Computed values

compound	space group	functional	remark	magnetic moment [μB/atom]
SrCaCu2Sb4	P4mm	r2SCAN+rVV10	-	0.0
Na3MoF6	P21/c	r2SCAN+U	the magnetic order is undecided	0.3
hexagonal Li2LaIn	#194	r²SCAN	-	0.1
monoclinic selenium monochloride (Se2Cl2)	#14	r2SCAN+D4	-	0.0
triclinic RbSbS2	#2	r²SCAN	-	0.0
hexagonal AcTiSi3	#194	r²SCAN	-	0.0
Sr2C6P	P-3m1	r2SCAN+rVV10	-	0.0
CsHBr2	Pnma	r2SCAN+rVV10	-	0.0
orthorhombic LaRh	#63	r²SCAN	-	0.0
rhombohedral PbTiS2	#166	r²SCAN	the magnetic order is undecided	0.1
KCaI3	R3c	r2SCAN+rVV10	-	0.0
orthorhombic ordered Cs0.5Na0.5HgP	#72	r²SCAN	-	0.0